Simulation summary

| Compound | Space group | Case | Functional | Surface energy [J/m2] |
|---|---|---|---|---|
| (20$\bar{2}$1) Ge$_4$HfNi$_6$ surface | P$\bar{6}$m2, no. 187 | no spin | DFT (r2SCAN) | 1.52 |
| CePd7Au4 | #2 | (120)-oriented surface | DFT (r2SCAN) | 1.20 |
| BaNi5B2 | Immm | (103) surface, no spin | DFT (r2SCAN) | 1.29 |
| (11$\bar{1}$) clinopyroxene CaGe$_2$NiO$_6$ surface | - | - | r2SCAN+U | 1.13 |
| (113) Fe$_3$Pd$_{13}$ surface | P4/mmm, no. 123 | - | DFT (r2SCAN) | 1.70 |
| (112) PTiV surface | Pnma, no. 62 | - | DFT (r2SCAN) | 2.34 |
| Ba3Pt4Sb4 | Immm | (100) surface | r2SCAN+rVV10 | 0.63 |
| (031) CoTe$_2$Y$_6$ surface | Amm2, no. 38 | - | DFT (r2SCAN) | 0.79 |